First-principles data

compound & symmetry & method & result \\
\hline
IrNa4O4 & I4/m, No. 87 & r2SCAN meta-GGA & cohesive energy with spin-orbit coupling 3.89 eV/atom \\
Ca2CrTaO6 & C2/m & r2SCAN+U and HSE06 & strongest infrared line 578 cm-1; strongest infrared line's intensity 1844 km/mol; total infrared intensity 11986 km/mol; highest polar longitudinal frequency 807 cm-1 \\